Calculated properties

When a ferroelectric o-phase (Pca21) HfO₂ (001) layer between two grounded O-terminated RuO₂ (100) contacts (8 cation planes thick, rutile RuO2 strained to fit the film, abrupt single-domain model, polarization counted from cubic fluorite, polarized from bottom to top, with one O moved from the film's outermost layer into the electrode at the top interface, one per 79 Å², neutral cell) is calculated with PBEsol on r2SCAN+rVV10 geometries (remark: the same calculation in r2SCAN+rVV10 missed its lab check; an electrode reconstructed; an energy is sensitive to spin), the total-energy change for uptake of that oxygen atom by the electrode is 5.32 eV.
When a RhAl(110)/FE-HfO₂(001) (Pca2_1)/RhAl(110) junction at zero bias (short circuit) (8 cation planes thick, CsCl-type RhAl strained to fit the film, abrupt single-domain model, polarization counted from cubic fluorite, polarized from bottom to top, with one O moved from the film's outermost layer into the electrode at the top interface, one per 79 Å², neutral cell) is calculated with PBEsol with a finer k-mesh on r2SCAN+rVV10 geometries (remark: the same calculation in r2SCAN+rVV10 missed its lab check; an electrode reconstructed), the total-energy change for uptake of that oxygen atom by the electrode is 2.82 eV.